With PBEsol, we obtain for Cs2NaMnClF5 (I4mm, no. 107) an electron effective mass m* of 4.33 m0.
With r²SCAN+D3(BJ)-ATM, we obtain for C2H2BClF3N (P-1, no. 2) (under 0.5 GPa) (remark: doubtful) a directional harmonic mean hole mass ⟨1/mh*⟩⁻¹ of 4.576 m0.